DFT results

## Ti3NbAu2C2 [P3m1]
GGA-PBEsol results
coherence length ξ of the defect-free superconductor: 99 nm
λ⟨ω²⟩: 640 meV²
superconducting gap anisotropy on the Fermi surface: 46 %
London magnetic penetration depth of the defect-free crystal: 83 nm
ω_log: 18.6 meV

## La2Cu2In [P4/mbm]
GGA-PBEsol results
coherence length ξ of the defect-free superconductor: 224 nm
λ⟨ω²⟩: 66 meV²
superconducting gap anisotropy on the Fermi surface: 27 %
London magnetic penetration depth of the defect-free crystal: 74 nm
ω_log: 8.3 meV

## ScZrN2 [P4/mmm]
GGA-PBEsol results
coherence length ξ of the defect-free superconductor: 1477 nm
λ⟨ω²⟩: 931 meV²
superconducting gap anisotropy on the Fermi surface: 132 %
London magnetic penetration depth of the defect-free crystal: 35 nm
ω_log: 42.3 meV